[r²SCAN+rVV10] UAuRbTe3 in No. 63: field gradient Vzz (Rb) = 0.75 ×10²¹ V/m², field gradient's asymmetry (Rb) = 0.49, quadrupole coupling size (Rb) = 2.43 MHz, highest NQR line (Rb) = 1.26 MHz
[r²SCAN+rVV10] HfAc2Rb2Se6 in No. 12: field gradient Vzz (Hf) = -3.52 ×10²¹ V/m², field gradient's asymmetry (Hf) = 0.65, quadrupole coupling size (Hf) = 287 MHz, highest NQR line (Hf) = 58.8 MHz